Simulation summary

We ran rev-vdW-DF2 on an ordered monolayer of the alcohol C8H18O (R-OH → RO* + H*, R = octyl, H* on a surface anion) on bare ZnO(10-10) in the wurtzite structure (coverage 2.98 molecules nm⁻², 1 per surface cell) and found that its number of tail bonds in the gauche conformation is 0 per cell, its average number of bonds to the surface is 1 per molecule and its distance from the adsorbed molecule's O to the surface Zn it is bonded to is 1.93 Å.

We ran rev-vdW-DF2 on an ordered monolayer of the sulfonic acid C8H18O3S (R-SO3H → RSO3* + ½ H2, R = octyl) on clean iridium (111) surface (coverage 3.93 molecules nm⁻², 1 per surface cell) and found that its number of tail bonds in the gauche conformation is 0 per cell, its average number of bonds to the surface is 2 per molecule and its bond length ⟨r(O_mol–Ir_surf)⟩ is 2.14 Å.

When an ordered monolayer of the phosphonic acid C8H19O3P (R-PO(OH)2 → RPO3H* + ½ H2, R = octyl) on clean titanium (0001) surface (coverage 3.85 molecules nm⁻², 2 per surface cell) is calculated with rev-vdW-DF2 (remark: r2SCAN+rVV10's magnetism here may be an artefact; a packing with broken molecules is lower, so the layer may not last; without spin, though the layer may be magnetic), the number of tail bonds in the gauche conformation is 0 per cell, the average number of bonds to the surface is 4 per molecule and the bond length ⟨r(O_mol–Ti_surf)⟩ is 2.19 Å.

We ran rev-vdW-DF2 on an ordered monolayer of the carboxylic acid C12H25NO2 (R-COOH → RCOO* + ½ H2, R = 11-aminoundecyl) on clean gold (111) surface (coverage 5.49 molecules nm⁻², 2 per surface cell) (remark: without the herringbone reconstruction) and found that its number of tail bonds in the gauche conformation is 0 per cell, its average number of bonds to the surface is 2 per molecule and its bond length ⟨r(O_mol–Au_surf)⟩ is 2.23 Å.

When an ordered monolayer of the carboxylic acid C12H22O2 (R-COOH → RCOO* + H*, R = undec-10-enyl, H* on a surface anion) on bare rutile SnO$_{2}$(110) (coverage 2.33 molecules nm⁻², 1 per surface cell) is calculated with rev-vdW-DF2 (remark: sensitive to the slab's thickness), the number of tail bonds in the gauche conformation is 0 per cell, the average number of bonds to the surface is 2 per molecule and the bond length ⟨r(O_mol–Sn_surf)⟩ is 2.17 Å.

When an ordered monolayer of the carboxylic acid C12H22O2 (R-COOH → RCOO* + ½ H2, R = undec-10-enyl) on clean tantalum (110) surface (coverage 5.21 molecules nm⁻², 2 per surface cell) is calculated with rev-vdW-DF2 (remark: a carboxylate has bent over, and binds through its carbon too), the number of tail bonds in the gauche conformation is 0 per cell, the average number of bonds to the surface is 7.5 per molecule, the bond length ⟨r(O_mol–Ta_surf)⟩ is 2.18 Å and the bond length ⟨r(C_mol–Ta_surf)⟩ is 2.54 Å.

We ran rev-vdW-DF2 on an ordered monolayer of the carboxylic acid C12H25NO2 (R-COOH → RCOO* + H*, R = 11-aminoundecyl, H* on a surface anion) on bare m-WO$_{3}$(001) surface (coverage 1.84 molecules nm⁻², 1 per surface cell) (remark: protons moved, so the layer isn't quite the equation's product) and found that its number of tail bonds in the gauche conformation is 0 per cell, its average number of bonds to the surface is 1 per molecule and its distance from the adsorbed molecule's O to the surface W it is bonded to is 2.18 Å.

We ran rev-vdW-DF2 on an ordered monolayer of the amine C18H39N (R-NH2 → RNH2*, R = octadecyl) on clean MgO(100) surface (coverage 3.25 molecules nm⁻², 2 per surface cell) and found that its number of tail bonds in the gauche conformation is 0 per cell, its average number of bonds to the surface is 1 per molecule and its bond length ⟨r(N_mol–Mg_surf)⟩ is 2.25 Å.

When an ordered monolayer of the alcohol C12H26O (R-OH → RO* + ½ H2, R = dodecyl) on clean silver (111) surface (coverage 3.97 molecules nm⁻², 2 per surface cell) is calculated with rev-vdW-DF2, the number of tail bonds in the gauche conformation is 0 per cell, the average number of bonds to the surface is 3 per molecule and the bond length ⟨r(O_mol–Ag_surf)⟩ is 2.30 Å.

We ran rev-vdW-DF2 on an ordered monolayer of the thiol C4H10S (R-SH → RS* + H*, R = butyl, H* on a surface anion) on bare GaN(10-10) (4.06 molecules per nm², 2 per cell) and found that its number of tail bonds in the gauche conformation is 0 per cell, its average number of bonds to the surface is 1.5 per molecule and its bond length ⟨r(S_mol–Ga_surf)⟩ is 2.43 Å.

We ran rev-vdW-DF2 on an ordered monolayer of the alkyne C12H5F17 (Ge-H* + R-C≡CH → Ge-CH=CHR*, R = 1H,1H,2H,2H-perfluorodecyl) on Ge(111):H (1 H per topmost Ge) (coverage 2.41 molecules nm⁻², 1 per surface cell) and found that its number of tail bonds in the gauche conformation is 0 per cell, its average number of bonds to the surface is 1 per molecule and its distance from the adsorbed molecule's C to the surface Ge it is bonded to is 1.95 Å.

We ran rev-vdW-DF2 on an ordered monolayer of the thiol C12H26S (R-SH → RS* + ½ H2, R = dodecyl) on clean nickel (111) surface (coverage 3.85 molecules nm⁻², 1 per surface cell) and found that its number of tail bonds in the gauche conformation is 0 per cell, its average number of bonds to the surface is 3 per molecule and its bond length ⟨r(S_mol–Ni_surf)⟩ is 2.19 Å.

When an ordered monolayer of the thiol C8H18S (R-SH → RS* + ½ H2, R = octyl) on clean ruthenium (10-10) surface (coverage 4.36 molecules nm⁻², 1 per surface cell) is calculated with rev-vdW-DF2, the number of tail bonds in the gauche conformation is 0 per cell, the average number of bonds to the surface is 2 per molecule and the bond length ⟨r(S_mol–Ru_surf)⟩ is 2.34 Å.

When an ordered monolayer of the amine C4H11N (R-NH2 → RNH2*, R = butyl) on pristine (010) surface of β-Ga$_{2}$O$_{3}$ (coverage 1.46 molecules nm⁻², 1 per surface cell) is calculated with rev-vdW-DF2, the number of tail bonds in the gauche conformation is 1 per cell, the average number of bonds to the surface is 1 per molecule and the distance from the adsorbed molecule's N to the surface Ga it is bonded to is 2.01 Å.

We ran rev-vdW-DF2 on an ordered monolayer of the thiol C4H10S (R-SH → RS* + ½ H2, R = butyl) on clean palladium (111) surface (coverage 4.36 molecules nm⁻², 2 per surface cell) (remark: r2SCAN+rVV10's magnetism here may be an artefact) and found that its number of tail bonds in the gauche conformation is 0 per cell, its average number of bonds to the surface is 3 per molecule and its bond length ⟨r(S_mol–Pd_surf)⟩ is 2.45 Å.